Relaxed structures from a DFT study of F on N's site at the threading edge (a-type) dislocation in GaN (P63mc)

They can include metastable forms and reference structures, such as a clean host or a free molecule. Learned potentials proposed many of the starting structures, and made any amorphous part.

The defect in the perfect supercell (FGa336N335, charge +2), relaxed in r2SCAN:
672
Lattice="17.5099 -19.2996 0 20.6935 19.2996 0 0 0 10.3674" pbc="T T T"
Ga 22.336 -14.698 0.005
Ga 11.128 -11.94 -0.001
Ga 14.296 -11.907 0.005
Ga 17.51 -11.921 0.02
Ga 20.725 -11.907 0.005
Ga 23.892 -11.939 -0.001
Ga 15.917 -9.174 0.001
Ga 19.104 -9.173 0.001
Ga 1.611 -0.966 0.005
Ga 36.592 -0.967 0.005
Ga 4.789 -0.928 0.001
Ga 33.414 -0.929 0.001
Ga 3.206 1.825 0.02
Ga 6.383 1.832 0.001
Ga 31.821 1.831 0.001
Ga 34.997 1.825 0.019
Ga 33.377 4.601 0.005
Ga 20.693 15.606 -0.001
Ga 17.51 -17.718 0.091
Ga 15.697 -14.577 0.091
Ga 19.323 -14.577 0.091
N 9.551 -9.191 1.948
N 22.286 -9.19 1.95
N 25.469 -9.19 1.947
N 7.959 -6.434 1.947
N 11.142 -6.433 1.947
N 14.326 -6.432 1.948
N 17.51 -6.432 1.949
N 20.694 -6.432 1.948
N 23.878 -6.433 1.946
N 27.061 -6.433 1.946
N 30.244 -6.434 1.946
N 6.367 -3.677 1.948
N 9.551 -3.676 1.947
N 12.734 -3.676 1.946
N 15.918 -3.675 1.946
N 19.102 -3.675 1.946
N 22.286 -3.676 1.945
N 25.469 -3.676 1.945
N 28.652 -3.677 1.946
N 31.836 -3.677 1.948
N 7.96 -0.919 1.949
N 11.143 -0.919 1.946
N 14.327 -0.919 1.945
N 17.51 -0.918 1.944
N 20.694 -0.918 1.944
N 23.877 -0.919 1.945
N 27.06 -0.919 1.946
N 30.244 -0.919 1.949
N 9.552 1.838 1.948
N 12.735 1.838 1.945
N 15.918 1.839 1.944
N 19.102 1.839 1.944
N 22.285 1.838 1.944
N 25.469 1.838 1.945
N 28.652 1.838 1.948
N 7.96 4.596 1.95
N 11.144 4.596 1.946
N 14.327 4.595 1.944
N 17.51 4.595 1.943
N 20.694 4.595 1.943
N 23.877 4.596 1.944
N 27.06 4.596 1.946
N 30.243 4.596 1.95
N 9.551 7.352 1.947
N 12.735 7.352 1.945
N 15.918 7.352 1.944
N 19.102 7.352 1.944
N 22.285 7.352 1.944
N 25.469 7.352 1.945
N 28.652 7.352 1.947
N 11.143 10.109 1.946
N 14.326 10.109 1.945
N 17.51 10.109 1.945
N 20.694 10.109 1.945
N 23.877 10.109 1.945
N 27.061 10.109 1.946
N 15.918 12.865 1.946
N 19.102 12.866 1.947
N 22.285 12.866 1.947
N 25.469 12.865 1.947
N 17.51 15.622 1.949
N 23.877 15.622 1.95
N 17.51 -17.463 1.969
N 15.917 -14.704 1.969
N 19.103 -14.704 1.969
N 22.285 -14.705 1.954
N 11.143 -11.948 1.951
N 14.327 -11.947 1.954
N 17.51 -11.945 1.964
N 20.693 -11.947 1.954
N 23.877 -11.948 1.951
N 12.734 -9.19 1.95
N 15.918 -9.189 1.953
N 19.103 -9.189 1.953
N 1.592 -0.919 1.954
N 4.776 -0.92 1.953
N 33.428 -0.92 1.953
N 36.611 -0.919 1.954
N 3.186 1.837 1.964
N 6.368 1.838 1.953
N 31.835 1.838 1.953
N 35.017 1.837 1.963
N 33.428 4.595 1.954
N 20.694 15.623 1.951
Ga 14.294 -15.638 2.614
Ga 17.51 -15.624 2.598
Ga 20.726 -15.638 2.614
Ga 12.723 -12.86 2.596
Ga 22.297 -12.859 2.596
Ga 15.915 -12.832 2.614
Ga 19.105 -12.832 2.614
Ga 11.137 -10.104 2.589
Ga 14.321 -10.093 2.594
Ga 17.51 -10.086 2.597
Ga 20.7 -10.093 2.594
Ga 23.884 -10.103 2.589
Ga 27.065 -10.108 2.586
Ga 9.55 -7.35 2.586
Ga 28.653 -7.353 2.584
Ga 12.733 -7.344 2.588
Ga 15.917 -7.34 2.589
Ga 19.104 -7.34 2.589
Ga 22.289 -7.344 2.587
Ga 25.471 -7.349 2.585
Ga 4.78 -4.602 2.588
Ga 7.963 -4.597 2.586
Ga 11.145 -4.593 2.586
Ga 14.327 -4.589 2.586
Ga 17.511 -4.587 2.586
Ga 20.695 -4.588 2.585
Ga 23.877 -4.591 2.584
Ga 27.059 -4.595 2.584
Ga 30.24 -4.599 2.585
Ga 3.194 -1.851 2.594
Ga 35.009 -1.852 2.594
Ga 6.377 -1.845 2.59
Ga 9.557 -1.839 2.586
Ga 12.738 -1.836 2.585
Ga 15.92 -1.834 2.584
Ga 19.102 -1.834 2.583
Ga 22.285 -1.835 2.583
Ga 25.466 -1.838 2.584
Ga 28.646 -1.841 2.586
Ga 31.826 -1.846 2.589
Ga 1.62 0.898 2.614
Ga 4.796 0.908 2.597
Ga 7.971 0.915 2.589
Ga 11.149 0.919 2.585
Ga 14.33 0.92 2.583
Ga 17.511 0.921 2.583
Ga 20.693 0.921 2.583
Ga 23.874 0.92 2.583
Ga 27.054 0.918 2.585
Ga 30.232 0.914 2.589
Ga 33.408 0.907 2.597
Ga 36.583 0.898 2.614
Ga 6.385 3.674 2.594
Ga 9.561 3.675 2.587
Ga 12.74 3.676 2.584
Ga 15.92 3.676 2.583
Ga 19.102 3.676 2.582
Ga 22.283 3.676 2.583
Ga 25.464 3.676 2.584
Ga 28.643 3.675 2.587
Ga 31.819 3.673 2.594
Ga 7.968 6.436 2.589
Ga 11.148 6.434 2.585
Ga 14.329 6.433 2.583
Ga 17.511 6.432 2.583
Ga 20.693 6.432 2.583
Ga 23.874 6.432 2.583
Ga 27.055 6.433 2.585
Ga 30.236 6.435 2.589
Ga 12.736 9.189 2.584
Ga 15.918 9.188 2.583
Ga 19.101 9.187 2.583
Ga 22.284 9.187 2.584
Ga 25.467 9.188 2.585
Ga 28.649 9.191 2.586
Ga 14.325 11.944 2.584
Ga 17.508 11.942 2.585
Ga 20.693 11.941 2.585
Ga 23.877 11.943 2.586
Ga 27.061 11.945 2.586
Ga 15.913 14.697 2.587
Ga 19.099 14.695 2.589
Ga 22.287 14.695 2.589
Ga 20.693 17.447 2.596
N 12.735 -12.867 4.547
N 22.285 -12.866 4.547
N 11.143 -10.109 4.542
N 14.326 -10.107 4.546
N 17.51 -10.107 4.548
N 20.694 -10.107 4.546
N 23.877 -10.109 4.541
N 27.06 -10.109 4.538
N 9.552 -7.352 4.539
N 12.735 -7.351 4.54
N 15.918 -7.351 4.542
N 19.102 -7.351 4.542
N 22.285 -7.351 4.54
N 25.468 -7.352 4.538
N 28.652 -7.353 4.537
N 4.777 -4.596 4.54
N 7.96 -4.595 4.539
N 11.144 -4.595 4.539
N 14.327 -4.594 4.538
N 17.51 -4.594 4.538
N 20.694 -4.594 4.538
N 23.877 -4.594 4.537
N 27.06 -4.595 4.537
N 30.243 -4.596 4.538
N 3.186 -1.84 4.546
N 6.369 -1.839 4.542
N 9.552 -1.838 4.539
N 12.735 -1.838 4.538
N 15.919 -1.837 4.537
N 19.102 -1.837 4.536
N 22.285 -1.838 4.536
N 25.468 -1.838 4.537
N 28.651 -1.839 4.538
N 31.835 -1.839 4.541
N 35.018 -1.84 4.545
N 4.777 0.918 4.548
N 7.961 0.918 4.542
N 11.144 0.919 4.538
N 14.327 0.919 4.536
N 17.51 0.92 4.536
N 20.694 0.919 4.535
N 23.877 0.919 4.536
N 27.06 0.919 4.538
N 30.243 0.918 4.541
N 33.426 0.918 4.548
N 6.369 3.675 4.546
N 9.552 3.675 4.54
N 12.735 3.676 4.537
N 15.919 3.676 4.535
N 19.102 3.676 4.535
N 22.285 3.676 4.535
N 25.468 3.676 4.537
N 28.651 3.675 4.54
N 31.834 3.675 4.545
N 7.959 6.433 4.541
N 11.143 6.433 4.538
N 14.326 6.433 4.536
N 17.51 6.433 4.535
N 20.694 6.433 4.535
N 23.877 6.433 4.536
N 27.061 6.433 4.538
N 30.244 6.433 4.541
N 12.734 9.19 4.537
N 15.918 9.19 4.536
N 19.102 9.19 4.536
N 22.285 9.19 4.537
N 25.469 9.19 4.537
N 28.653 9.19 4.539
N 14.325 11.947 4.537
N 17.51 11.947 4.538
N 20.694 11.947 4.538
N 23.878 11.947 4.538
N 27.062 11.947 4.538
N 15.917 14.703 4.54
N 19.101 14.704 4.541
N 22.286 14.704 4.541
N 20.694 17.461 4.547
N 14.319 -15.626 4.556
N 17.51 -15.624 4.56
N 20.7 -15.626 4.556
N 15.917 -12.859 4.556
N 19.103 -12.859 4.556
N 1.597 0.914 4.556
N 36.606 0.914 4.556
Ga 17.51 -17.492 5.159
Ga 15.892 -14.69 5.159
Ga 19.128 -14.689 5.159
Ga 22.307 -14.698 5.188
Ga 11.131 -11.941 5.182
Ga 14.31 -11.932 5.188
Ga 17.51 -11.929 5.192
Ga 20.71 -11.932 5.188
Ga 23.889 -11.941 5.181
Ga 9.546 -9.187 5.179
Ga 12.727 -9.181 5.181
Ga 15.915 -9.178 5.184
Ga 19.105 -9.177 5.184
Ga 22.294 -9.181 5.18
Ga 25.475 -9.186 5.178
Ga 7.959 -6.434 5.178
Ga 11.141 -6.429 5.178
Ga 14.325 -6.426 5.179
Ga 17.511 -6.424 5.179
Ga 20.696 -6.425 5.178
Ga 23.881 -6.428 5.177
Ga 27.062 -6.432 5.176
Ga 30.244 -6.436 5.176
Ga 6.371 -3.681 5.179
Ga 9.553 -3.676 5.178
Ga 12.736 -3.673 5.177
Ga 15.919 -3.671 5.177
Ga 19.103 -3.671 5.176
Ga 22.286 -3.672 5.176
Ga 25.468 -3.675 5.176
Ga 28.65 -3.678 5.177
Ga 31.832 -3.682 5.178
Ga 1.597 -0.941 5.188
Ga 4.784 -0.928 5.184
Ga 7.966 -0.922 5.18
Ga 11.147 -0.919 5.177
Ga 14.329 -0.917 5.176
Ga 17.511 -0.916 5.175
Ga 20.694 -0.916 5.175
Ga 23.875 -0.918 5.175
Ga 27.057 -0.92 5.176
Ga 30.237 -0.923 5.179
Ga 33.419 -0.929 5.183
Ga 36.606 -0.941 5.188
Ga 3.2 1.829 5.192
Ga 6.38 1.835 5.184
Ga 9.559 1.838 5.179
Ga 12.739 1.839 5.176
Ga 15.92 1.839 5.175
Ga 19.102 1.839 5.174
Ga 22.284 1.839 5.175
Ga 25.465 1.838 5.176
Ga 28.644 1.837 5.178
Ga 31.823 1.834 5.183
Ga 35.004 1.829 5.191
Ga 7.972 4.598 5.18
Ga 11.15 4.596 5.177
Ga 14.33 4.596 5.175
Ga 17.511 4.595 5.174
Ga 20.693 4.595 5.174
Ga 23.874 4.595 5.175
Ga 27.054 4.595 5.177
Ga 30.232 4.597 5.18
Ga 33.407 4.601 5.188
Ga 9.558 7.355 5.178
Ga 12.738 7.352 5.176
Ga 15.92 7.351 5.175
Ga 19.102 7.35 5.175
Ga 22.284 7.35 5.175
Ga 25.465 7.351 5.176
Ga 28.645 7.354 5.178
Ga 11.146 10.11 5.176
Ga 14.327 10.107 5.176
Ga 17.51 10.105 5.176
Ga 20.693 10.105 5.176
Ga 23.876 10.106 5.176
Ga 27.058 10.108 5.177
Ga 15.916 12.86 5.177
Ga 19.1 12.858 5.178
Ga 22.285 12.858 5.178
Ga 25.47 12.861 5.178
Ga 17.506 15.611 5.18
Ga 20.693 15.61 5.181
Ga 23.881 15.612 5.18
N 17.51 -17.474 7.147
N 15.908 -14.699 7.147
N 19.112 -14.699 7.147
N 22.286 -14.704 7.142
N 11.142 -11.947 7.135
N 14.325 -11.947 7.142
N 17.51 -11.947 7.146
N 20.695 -11.947 7.142
N 23.878 -11.947 7.135
N 9.55 -9.19 7.132
N 12.733 -9.189 7.133
N 15.918 -9.189 7.137
N 19.102 -9.189 7.137
N 22.287 -9.189 7.133
N 25.47 -9.19 7.131
N 7.959 -6.434 7.131
N 11.142 -6.433 7.131
N 14.326 -6.433 7.132
N 17.51 -6.432 7.132
N 20.694 -6.433 7.132
N 23.878 -6.433 7.13
N 27.061 -6.433 7.129
N 30.244 -6.434 7.129
N 6.367 -3.677 7.132
N 9.551 -3.676 7.131
N 12.734 -3.676 7.13
N 15.918 -3.675 7.13
N 19.102 -3.675 7.129
N 22.286 -3.676 7.129
N 25.469 -3.676 7.129
N 28.652 -3.677 7.13
N 31.836 -3.677 7.131
N 1.592 -0.921 7.142
N 4.776 -0.919 7.137
N 7.96 -0.919 7.133
N 11.143 -0.919 7.13
N 14.327 -0.919 7.129
N 17.51 -0.918 7.128
N 20.694 -0.918 7.128
N 23.877 -0.919 7.128
N 27.06 -0.919 7.129
N 30.244 -0.92 7.132
N 33.427 -0.92 7.136
N 36.612 -0.921 7.142
N 3.184 1.838 7.146
N 6.368 1.838 7.137
N 9.552 1.838 7.132
N 12.735 1.838 7.129
N 15.918 1.839 7.128
N 19.102 1.839 7.127
N 22.285 1.838 7.127
N 25.469 1.838 7.129
N 28.652 1.838 7.131
N 31.835 1.837 7.136
N 35.019 1.838 7.146
N 7.961 4.596 7.133
N 11.144 4.595 7.13
N 14.327 4.595 7.128
N 17.51 4.595 7.127
N 20.694 4.595 7.127
N 23.877 4.595 7.128
N 27.06 4.596 7.13
N 30.243 4.596 7.133
N 33.427 4.596 7.142
N 9.552 7.352 7.131
N 12.735 7.352 7.129
N 15.918 7.352 7.128
N 19.102 7.352 7.128
N 22.285 7.352 7.128
N 25.469 7.352 7.129
N 28.652 7.352 7.131
N 11.143 10.109 7.129
N 14.326 10.109 7.128
N 17.51 10.109 7.128
N 20.694 10.109 7.129
N 23.877 10.109 7.129
N 27.061 10.109 7.13
N 15.918 12.865 7.13
N 19.102 12.866 7.131
N 22.285 12.866 7.131
N 25.469 12.865 7.131
N 17.51 15.621 7.133
N 20.694 15.623 7.135
N 23.877 15.621 7.133
Ga 17.51 -15.624 7.495
Ga 14.302 -15.632 7.769
Ga 20.718 -15.631 7.769
Ga 12.722 -12.86 7.775
Ga 22.298 -12.859 7.775
Ga 15.913 -12.842 7.769
Ga 19.107 -12.842 7.769
Ga 11.137 -10.104 7.772
Ga 14.321 -10.094 7.771
Ga 17.51 -10.09 7.777
Ga 20.699 -10.093 7.771
Ga 23.884 -10.103 7.771
Ga 27.065 -10.107 7.769
Ga 9.55 -7.35 7.77
Ga 28.653 -7.353 7.768
Ga 12.732 -7.344 7.77
Ga 15.918 -7.34 7.772
Ga 19.104 -7.34 7.771
Ga 22.289 -7.343 7.77
Ga 25.471 -7.349 7.769
Ga 4.78 -4.602 7.77
Ga 7.963 -4.597 7.77
Ga 11.144 -4.593 7.769
Ga 14.327 -4.589 7.769
Ga 17.511 -4.587 7.769
Ga 20.695 -4.589 7.769
Ga 23.877 -4.591 7.768
Ga 27.059 -4.595 7.768
Ga 30.24 -4.599 7.769
Ga 3.194 -1.851 7.771
Ga 35.009 -1.852 7.771
Ga 6.377 -1.844 7.772
Ga 9.557 -1.839 7.77
Ga 12.738 -1.836 7.768
Ga 15.92 -1.834 7.768
Ga 19.102 -1.834 7.767
Ga 22.285 -1.835 7.767
Ga 25.466 -1.838 7.768
Ga 28.646 -1.841 7.769
Ga 31.826 -1.845 7.771
Ga 1.61 0.902 7.769
Ga 4.792 0.91 7.777
Ga 7.97 0.915 7.772
Ga 11.149 0.919 7.769
Ga 14.33 0.92 7.767
Ga 17.511 0.921 7.766
Ga 20.693 0.921 7.766
Ga 23.874 0.919 7.767
Ga 27.054 0.918 7.768
Ga 30.233 0.914 7.771
Ga 33.411 0.909 7.776
Ga 36.593 0.902 7.769
Ga 6.384 3.673 7.771
Ga 9.561 3.676 7.77
Ga 12.74 3.676 7.768
Ga 15.92 3.676 7.766
Ga 19.102 3.676 7.766
Ga 22.283 3.676 7.766
Ga 25.464 3.675 7.767
Ga 28.643 3.675 7.769
Ga 31.819 3.673 7.771
Ga 7.968 6.436 7.771
Ga 11.148 6.434 7.768
Ga 14.329 6.433 7.767
Ga 17.511 6.432 7.766
Ga 20.693 6.432 7.766
Ga 23.874 6.432 7.767
Ga 27.055 6.433 7.769
Ga 30.236 6.435 7.771
Ga 12.736 9.189 7.768
Ga 15.918 9.188 7.767
Ga 19.101 9.187 7.767
Ga 22.284 9.187 7.767
Ga 25.467 9.188 7.768
Ga 28.649 9.191 7.769
Ga 14.325 11.944 7.768
Ga 17.508 11.942 7.768
Ga 20.693 11.941 7.769
Ga 23.878 11.942 7.769
Ga 27.061 11.945 7.769
Ga 15.913 14.697 7.77
Ga 19.099 14.695 7.771
Ga 22.287 14.695 7.771
Ga 20.693 17.447 7.775
N 14.323 -15.633 9.73
F 17.51 -15.623 9.743
N 20.697 -15.633 9.73
N 12.737 -12.868 9.731
N 15.924 -12.859 9.73
N 19.095 -12.859 9.73
N 22.283 -12.868 9.731
N 11.144 -10.109 9.725
N 14.327 -10.099 9.725
N 17.51 -10.11 9.731
N 20.693 -10.099 9.725
N 23.876 -10.109 9.725
N 27.06 -10.11 9.722
N 9.552 -7.352 9.723
N 25.468 -7.352 9.722
N 28.652 -7.353 9.721
N 12.735 -7.349 9.723
N 15.919 -7.35 9.725
N 19.101 -7.349 9.725
N 22.285 -7.349 9.723
N 4.779 -4.597 9.723
N 7.961 -4.596 9.723
N 11.144 -4.594 9.722
N 14.327 -4.594 9.722
N 17.51 -4.593 9.722
N 20.693 -4.594 9.722
N 23.877 -4.594 9.721
N 27.06 -4.596 9.721
N 30.243 -4.596 9.722
N 3.193 -1.843 9.725
N 6.37 -1.839 9.725
N 9.553 -1.839 9.723
N 12.736 -1.838 9.721
N 15.919 -1.837 9.72
N 19.102 -1.837 9.72
N 22.285 -1.837 9.72
N 25.468 -1.838 9.72
N 28.65 -1.839 9.722
N 31.833 -1.839 9.725
N 35.01 -1.843 9.725
N 1.602 0.92 9.73
N 4.775 0.919 9.731
N 7.961 0.917 9.725
N 11.144 0.918 9.722
N 14.327 0.919 9.72
N 17.51 0.92 9.719
N 20.693 0.919 9.719
N 23.876 0.919 9.72
N 27.059 0.918 9.721
N 30.242 0.917 9.725
N 33.428 0.919 9.731
N 36.602 0.92 9.73
N 6.376 3.67 9.725
N 9.554 3.675 9.723
N 12.736 3.676 9.72
N 15.919 3.676 9.719
N 19.102 3.677 9.719
N 22.285 3.676 9.719
N 25.468 3.676 9.72
N 28.649 3.675 9.723
N 31.828 3.67 9.725
N 7.959 6.432 9.725
N 11.143 6.433 9.721
N 14.326 6.433 9.72
N 17.51 6.433 9.719
N 20.694 6.433 9.719
N 23.877 6.433 9.72
N 27.061 6.433 9.722
N 30.245 6.432 9.725
N 12.734 9.19 9.72
N 15.918 9.19 9.72
N 19.102 9.191 9.72
N 22.286 9.19 9.72
N 25.469 9.19 9.721
N 28.654 9.19 9.723
N 14.325 11.946 9.721
N 17.509 11.947 9.721
N 20.694 11.948 9.722
N 23.878 11.947 9.722
N 27.062 11.947 9.722
N 15.915 14.702 9.723
N 19.101 14.705 9.725
N 22.286 14.705 9.725
N 20.694 17.464 9.731
Ga 9.545 -9.187 10.362
Ga 12.725 -9.176 10.365
Ga 22.296 -9.176 10.365
Ga 25.475 -9.186 10.362
Ga 7.959 -6.434 10.361
Ga 11.14 -6.428 10.362
Ga 14.325 -6.425 10.363
Ga 17.511 -6.422 10.363
Ga 20.696 -6.424 10.362
Ga 23.881 -6.427 10.361
Ga 27.062 -6.432 10.36
Ga 30.243 -6.436 10.36
Ga 6.372 -3.682 10.363
Ga 9.554 -3.676 10.362
Ga 12.736 -3.673 10.361
Ga 15.919 -3.67 10.36
Ga 19.103 -3.67 10.36
Ga 22.286 -3.672 10.36
Ga 25.468 -3.674 10.36
Ga 28.649 -3.678 10.361
Ga 31.831 -3.683 10.362
Ga 7.968 -0.923 10.364
Ga 11.148 -0.919 10.361
Ga 14.329 -0.916 10.359
Ga 17.511 -0.916 10.359
Ga 20.694 -0.916 10.359
Ga 23.875 -0.918 10.359
Ga 27.056 -0.92 10.36
Ga 30.235 -0.924 10.363
Ga 9.56 1.837 10.362
Ga 12.739 1.839 10.36
Ga 15.92 1.84 10.358
Ga 19.102 1.839 10.358
Ga 22.284 1.839 10.358
Ga 25.464 1.838 10.359
Ga 28.643 1.836 10.362
Ga 7.977 4.597 10.365
Ga 11.151 4.596 10.361
Ga 14.33 4.596 10.359
Ga 17.511 4.595 10.358
Ga 20.692 4.595 10.358
Ga 23.873 4.595 10.359
Ga 27.052 4.595 10.361
Ga 30.226 4.596 10.365
Ga 9.559 7.355 10.362
Ga 12.738 7.352 10.359
Ga 15.92 7.351 10.358
Ga 19.102 7.35 10.358
Ga 22.284 7.35 10.359
Ga 25.465 7.351 10.36
Ga 28.645 7.354 10.362
Ga 11.146 10.11 10.36
Ga 14.327 10.107 10.359
Ga 17.51 10.105 10.359
Ga 20.693 10.105 10.359
Ga 23.876 10.106 10.36
Ga 27.058 10.108 10.361
Ga 15.915 12.859 10.361
Ga 19.1 12.858 10.361
Ga 22.285 12.858 10.362
Ga 25.47 12.86 10.362
Ga 17.503 15.606 10.365
Ga 23.884 15.607 10.365
